Simulation summary

With DFT (PBEsol), we obtain for Mn3RuIn4Sn4 (P4) an E<sub>form</sub> of -0.03 eV per atom.
With r2SCAN meta-GGA, we obtain for Mg<sub>3</sub>Pt<sub>4</sub>Zn (Fmmm, #69) a unit-cell parameter a of 5.866 Å, a unit-cell edge length b of 5.869 Å, a lattice constant c of 14.00 Å, a calculated density of 12.66 g/cm^3, an average distance from each atom to its closest neighbor of 2.703 Å and an average nearest-neighbor distance around Zn (CN = 12) of 2.772 Å.
With r2SCAN meta-GGA, we obtain for a V<sub>Ni</sub><sup>×</sup> center (site 4 of 4) in MgZr<sub>3</sub>Ni<sub>8</sub> (Cm, #8) (36 atoms per supercell, pure elements as reference) an energy of formation of 2.37 eV.
With HSE06 hybrid DFT, we obtain for a Sb<sub>Se</sub> center (next to 6 Ge) in Sn<sub>2</sub>Ge<sub>5</sub>Se<sub>2</sub>Te<sub>5</sub> (Cm, #8) (1 out of 6) (remark: doubtful: it includes the strain energy of another functional's geometry) an energy of substitution of 0.97 eV.
Calculations on a V<sub>Sn</sub><sup>×</sup> center (site 2 of 2) in Y<sub>8</sub>Sn<sub>5</sub>Bi (I-4, #82) (periodic cell with 28 atoms) with DFT-LDA yield a DOS within ~0.4 eV of E<sub>F</sub> of 0.832 states/eV per atom.
Calculations on Mg2Sc3Ag (P4/mmm) with HSE12s yield a compression modulus of 60 GPa.
Calculations on the (11-20) facet of CsKCd<sub>2</sub>Sb<sub>2</sub> (P-3m1, #164) (9.6 Å thick layer) with HSE06 hybrid DFT yield an ionization potential of 4.03 eV.
With DFT (PBEsol), we obtain for Nb<sub>6</sub>Zn<sub>2</sub>Mg<sub>3</sub>In (I4mm, #107) a DOS within ~0.4 eV of E<sub>F</sub> of 0.626 states/eV per atom and a ΔE<sub>mix</sub> vs. P4/mmm Nb<sub>3</sub>ZnIn<sub>2</sub> and P4/mmm Nb<sub>3</sub>ZnMg<sub>2</sub> of -39.77 meV atom⁻¹.
Calculations on the (100) facet of Zr<sub>2</sub>AuC (Cmcm, #63) (8.1 Å thick layer) with HSE06 hybrid DFT (remark: doubtful: it includes the strain energy of another functional's geometry) yield a specific surface energy of 2.28 J m⁻².
Calculations on an Y<sub>Sr</sub><sup>×</sup> center in SrY<sub>3</sub>In<sub>4</sub> (P4/mmm, #123) (periodic cell with 32 atoms) with r2SCAN meta-GGA yield a DOS within ~0.4 eV of E<sub>F</sub> of 0.550 states/eV per atom.
With r2SCAN meta-GGA, we obtain for the (010) facet of Cs<sub>4</sub>RuO<sub>4</sub> (C2/m, #12) (13.2 Å thick layer) a maximum atom-resolved spin moment of 1.124 μ_B.
With DFT (PBEsol), we obtain for the (001) facet of NiFe<sub>2</sub>Se<sub>4</sub> (C2/m, #12) (5.2 Å thick layer) an average distance from each atom to its closest neighbor of 2.205 Å, a height difference between the highest and lowest nuclei in the film of 4.258 Å and a minimum distance between any two atoms of 2.169 Å.